DFT results

Crystal; Symmetry; System; Method; Remark; Result
HfZr4TiN6; Pm, no. 6; carbon-on-nitrogen substitution (CN) (next to 2 Ti and 4 Zr), 1/12 substitution; DFT (r2SCAN); -; "a 5.565 Å; length of lattice vector b 3.209 Å; unit-cell edge length c 7.839 Å; average bond length at the dopant site (6 nearest neighbors) 2.232 Å; atomic volume change ΔΩ/Ω_0 0.705 %"
CuBC4N4; P-43m, no. 215; -; DD-r2SCANH; -; "calculated largest energy gap near the Fermi level 6.298 eV; calculated energy of the lowest unoccupied state relative to the highest occupied state 6.298 eV"
WPt5; Cmmm; neutral Pt vacancy (site 1 of 3), 36-atom cell, Pt-rich; PET-OMat-S (machine-learned potential); -; defect formation energy 1.07 eV
ordered Hf0.8Zr0.2Se1.6Te0.4; P3m1, no. 156; neutral vacant hafnium site (VHf) (site 2 of 4), 45 atoms per supercell; r2SCAN+D3(BJ); -; "average displacement of first-nearest-neighbor atoms away from the defect site 0.345 Å; maximum host-atom displacement 0.806 Å"
YSc2Al; P4mm; (110) surface, 9.4 Å film; DFT (LDA); -; electronic density of states near the Fermi level (within about 0.2 eV) 1.298 states/eV per atom
Y6CoNiTe2; Pm, no. 6; -; hybrid DFT (HSE06); -; V/N 26.0 Å^3/atom
UNi2; P63/mmc; neutral U-on-Ni antisite (site 2 of 2), 36-atom cell; DFT (r2SCAN); -; "electronic density of states near the Fermi level (within about 0.4 eV) 1.417 states/eV per atom; spin polarisation of the electronic states near the Fermi level 30.98 %; total magnetic moment per cell 22.19 μB; maximum local spin moment 1.548 μB"
RhCo; I41/amd; (110) surface, 7.7 Å film; r2SCAN+rVV10; -; calculated band gap 0.00 eV
Na2AgAsS4 (100) surface; I-4, no. 82; 7.0 Å slab; TASK; -; electron affinity 3.46 eV
ordered LaAs0.5Sb0.5 (11-20) surface; P63/mmc, no. 194; 6.6 Å slab; hybrid DFT (HSE06); -; calculated min. direct gap 0.467 eV
SrAg2SeTe (11-20) surface; P3m1, no. 156; 6.8 Å slab; hybrid DFT (HSE06); -; calculated band gap 1.86 eV
ordered MgMo0.25W0.75N2; Imm2, no. 44; -; DFT (r2SCAN); -; calculated band gap 0.90 eV
ScRh2NiB; P4/mmm, no. 123; ruthenium-on-rhodium substitution (RuRh), 1/12 substitution; DFT (r2SCAN); -; "a 4.100 Å; unit-cell edge length c 3.856 Å; average bond length at the dopant site (2 nearest neighbors) 2.046 Å; atomic volume change ΔΩ/Ω_0 0.007 %"
Sr2CdTeO6; C2/m, no. 12; -; hybrid DFT (HSE06); -; shortest interatomic distance 1.920 Å
LaYCoIn; Cmc21, no. 36; -; PET-OMat-S (machine-learned potential); -; V/N 25.7 Å^3/atom
GeSe; -; aluminum-on-germanium substitution (AlGe) in a sheet, with 3.7% aluminum; DFT (r2SCAN); doubtful; VBM depth below vacuum 4.93 eV